Simulation summary

Calculations on neutral lanthanum on the indium site (LaIn) (next to 2 In and 8 La) in monoclinic In₃La₅ (C2/c) (32-atom simulation cell, La-rich chemical potentials) with optPBE-vdW (remark: doubtful: it includes the strain energy of another functional's geometry) yield a formation energy of 0.01 eV.